DFT results

## Ru3OsTi4Hf8 (#139)
SevenNet-l3i5 (machine-learned potential) results
remark: doubtful: the cell and its end members may not have kept one structure
energy relative to the composition-weighted average of Hf2TiRu and Hf2TiOs in their P4/mmm forms: -0.756 meV atom⁻¹